1. CoAuCu4Sn6 in P-3m1: r2SCAN meta-GGA cell volume per atom 18.9 Å^3/atom
2. Ir4HgGa3 in P4/mmm: DFT (PBEsol) near-Fermi-level density of states (DOS, window half-width ≈ 0.2 eV) 0.406 states/eV per atom
3. Rh4Ni3PtGe4 in P-43m, under 12 GPa: r2SCAN meta-GGA near-Fermi-level density of states (DOS, window half-width ≈ 0.4 eV) 0.403 states/eV per atom
4. Li10SiP2Se12 in P42mc: HSE06 hybrid DFT a-axis lattice constant 9.201 Å, c lattice constant 13.26 Å, crystallographic density Dx 3.274 g/cm³, avg. NN distance rNN 2.352 Å, distance from phosphorus to the closest atom in its first coordination shell 2.191 Å, longest P bond length in the first coordination shell 2.217 Å
5. TaPt2Se3Te3 in Cm, under 8 GPa: r2SCAN+D3(BJ) a-axis lattice constant 18.63 Å, b-axis length 3.698 Å, c lattice constant 5.610 Å, crystallographic density Dx 10.24 g/cm³, avg. NN distance rNN 2.539 Å, distance from tantalum to the closest atom in its first coordination shell 2.445 Å
6. CdHfPd2 in Fm-3m: DFT-LDA incompressibility 176 GPa
7. Cu2Cr3TaS8 in R-3m, spins 120° order: DFT-LDA total magnetic moment per atom 0.00 Bohr magnetons per atom
8. RhCo2Ir2Al5 in P4/mmm, fixed RhCo2Ni2Al5 cell: r2SCAN meta-GGA near-Fermi-level density of states (DOS, window half-width ≈ 0.2 eV) 0.176 states/eV per atom, spin polarization P close to the Fermi level 45.48 %, shear modulus (VRH average) 152.6 GPa, polycrystalline Young's modulus (Hill) 387.3 GPa, second-order elastic constant C11 475.9 GPa, second-order elastic constant C12 181.2 GPa
9. LiZnCdGaSe4 in I-4, +2.25% biaxial strain in the (110) plane, other dimensions held: r2SCAN meta-GGA calculated band gap Eg 1.86 eV
10. Co2PtAl3 in Cmmm: r2SCAN meta-GGA E_form -0.67 eV atom⁻¹
11. BiGaWO6 in P312: MS2 reciprocal of the direction-averaged inverse hole effective mass 0.526 m_e
12. WCu in Pmma: r2SCAN meta-GGA E_form 0.38 eV atom⁻¹
13. IrRh2Co2Pt3 in Fmmm: DFT (PBEsol) near-Fermi-level density of states (DOS, window half-width ≈ 0.2 eV) 1.211 states/eV per atom, spin polarization P close to the Fermi level -25.23 %, maximum spin magnetic moment on a single atom 1.789 μ_B
14. ZrNbV2N4 in P4/mmm: HSE06 hybrid DFT total magnetic moment per atom 0.46 Bohr magnetons per atom
15. Cu3Sc3SiSe8 in P-4: DFT (PBEsol) (remark: doubtful) reciprocal of the direction-averaged inverse hole effective mass 2.270 m_e
16. Mg3MnO4 in Pmmm, +1.6% biaxial strain in the (010) plane: rigid-ion Morse (force field) strain energy per atom 4.494 meV per atom, mean in-plane stress σ∥ (positive = tensile) 4.380 GPa